DFT results

An isolated sheet of Re1 S2 Se2 W1 was studied in r²SCAN (remark: doubtful: the cell and its end members may not have kept one structure), where its mixing enthalpy ΔH$_{mix}$ with respect to WReS$_4$ and WReSe$_4$ in the same 2D structure equals -1.201 meV atom⁻¹.